First-principles data

TiP2 (Pnma) by r2SCAN meta-GGA => magnetic moment 0.00 μB per atom